Simulation summary

Calculations on ScBeB4 in Pbam with r²SCAN yield a reflectance (450 nm) of 40 %, a reflectance (550 nm) of 42 %, a reflectance (633 nm) of 48 % and a reflectance (650 nm) of 50 %.